With HSE06 hybrid DFT, we obtain for AuPAs (space group P3m1) (remark: doubtful) an average band velocity magnitude at EF of 9.851 10⁵ m/s.
Calculations on CaPdAuP2 (space group I-4m2) with PET-OMat-S (machine-learned potential) yield a Voigt–Reuss–Hill shear modulus of 26.19 GPa, an aggregate Young's modulus Y (VRH) of 72.04 GPa, an elastic constant C11 of 146.2 GPa, an elastic constant C12 of 57.29 GPa, an elastic constant C13 of 77.71 GPa and an elastic constant C33 of 153.9 GPa.
Calculations on TiAs₂O₆F₂ (space group P3̄) with G0W0+BSE yield a binding energy of the lowest Q = 0 exciton of 1.437 eV, an energy of the first bright exciton of 5.288 eV and a n(589 nm) with excitonic effects of 1.819.
Calculations on CaTlSbBr2F4 (space group C2) with r2SCAN meta-GGA yield a formation energy of -2.36 eV/atom.
Calculations on Cu₂NiIn intermetallic (space group P4/mmm) with DFT-LDA yield a formation energy of -0.05 eV/atom.
Calculations on the titanium molybdenum telluride TiMoTe₄ (space group Pmmn) with r²SCAN+rVV10 yield a lowest optical-branch frequency at the BZ center (negative for an imaginary mode) of 22.02 cm⁻¹.
With DFT (PBEsol), we obtain for Sn₃Mg₂S₃Se₂ (space group R3̄m) a bulk modulus of 63 GPa.
Calculations on Au₂KRbSeS (space group Amm2) (ε_biax = +1% in the (001) plane, all other strains zero) with TPSSh yield a calculated direct band gap of 2.902 eV.
Calculations on Hf₂SiGe (space group Amm2) (keeping the Ti₂SiGe lattice) with DFT (PBEsol) yield a λ of 0.127 and an average distance an electron travels between collisions at 300 K of 27.73 nm.
With rVV10, we obtain for Sb4Se3 (space group R-3m) a density of states within about 0.4 eV of the Fermi energy of 0.133 states/eV per atom, a Voigt–Reuss–Hill shear modulus of 21.03 GPa, an aggregate Young's modulus Y (VRH) of 53.24 GPa, an elastic constant C11 of 81.28 GPa, an elastic constant C12 of 27.77 GPa and an elastic constant C13 of 25.94 GPa.
Calculations on CaSnO3 (space group Cmcm) with PET-OMat-S (machine-learned potential) yield a mean κ_lat (T = 300 K) of 9.606 W/m-K and an average lattice thermal conductivity of the isotopically pure crystal at 300 K of 9.752 W/m-K. Experimentally, CaSnO3 (Pnma) has a thermal conductivity of 0.0327 W/(cm K) (318.7 K, specimen density 5.08 g/cm3, 0.57% water absorption).
With MACE-MPA-0 (machine-learned potential), we obtain for PbMg3TeSSe2 (space group Cm) a formation energy of -0.96 eV/atom.
Calculations on Ti3WPd2 (space group Cmmm) (at 4.5 GPa) with SG4 yield a density of states within about 0.2 eV of the Fermi energy of 0.923 states/eV per atom.
With r2SCAN meta-GGA, we obtain for SrTiO3 (space group P21/m) a static dielectric constant of 9.9. In experiments on SrTiO3 (perovskite, Pm-3m), the static permittivity is 300 (298 K).
Calculations on VFeF6 (space group R-3) with r2SCAN meta-GGA yield a lowest optical-branch frequency at the BZ center (negative for an imaginary mode) of 119.2 cm⁻¹.
With HSE06 hybrid DFT, we obtain for Zn₂Sn₂Se₃Te (space group Cm) a calculated VBM–CBM gap of 0.88 eV.